Calculated properties

[r2SCAN+rVV10] Si(001)-(2×1):H surface (termination intact outside the sites involved), band of the wag of SiH2 bonded to C and Cl (one mode per cell) at the reacting site after the step SiH2Cl2(g) → SiH2Cl* + Cl* (at the two atoms of one dimer (bare Si and bare C)), supercell cross-section 2.4 nm² (remark: the product may have lower forms): participation of the named motion in the band = 78 %
[r2SCAN+rVV10] amorphous SiO2 surface with 4.1 OH groups per nm², band of the rock of CH3 bonded to C (mixed with the skeletal bend at N bonded to two C and Hf; skeletal bend at Hf bonded to three N and O; the 3rd highest in wavenumber of 3 such; one mode per cell) at the reacting site before the step O-H* + O-Hf(NEtMe)3* → (O)2Hf(NEtMe)2* + HNEtMe (earlier: Hf(NEtMe)4 binds at O-H and loses NEtMe as HNEtMe), supercell cross-section 1.5 nm² (remark: one small patch, and a learned potential made the glass): participation of the named motion in the band = 31 %